manganese(II) metavanadate (space group C2/c)
functional: r2SCAN+U
formation enthalpy: -2.33 eV atom⁻¹
expt.: MnV2O6 (C2/m): formation enthalpy -477.9 kcal/mol (298 K, calorimetry)